Computed values

Within DFT-r2SCAN, Y$_{2}$Ag$_{3}$SbSe$_{6}$ (C2/m, no. 12) is found to have a mean Bader atomic volume of silver of 19.9 Å3, a mean Bader atomic volume of yttrium of 15.3 Å3, a mean Bader atomic volume of antimony of 22.0 Å3 and a mean Bader atomic volume of selenium of 29.4 Å3.
C$_{2}$H$_{3}$ClOS (Pnma, no. 62) was studied in r²SCAN+rVV10, where its O-site V$_{zz}$ equals -12.2 ×10²¹ V/m², its O-site field-gradient asymmetry parameter equals 0.02, its absolute value of eQV_zz/h at the oxygen nucleus equals 7.57 MHz, its highest O NQR frequency equals 2.27 MHz, its S-site V$_{zz}$ equals 19.7 ×10²¹ V/m² and its S-site field-gradient asymmetry parameter equals 0.94.
ScInSnBr6 (P312) was studied in r²SCAN+rVV10 shifted to the HSE06 gap, where its refractive index at 589 nm (E ⊥ c) equals 2.32 and its refractive index n$_{c}$ at 589 nm equals 2.21.
RbTlCdCl$_{6}$ (P312, no. 149) was studied in r²SCAN + SOC, where its VB spin splitting equals 19 meV, its valence-band spin-splitting coefficient α equals 0.07 eV Å and its conduction-band spin splitting Δ$_{c}$ equals 0.00 meV.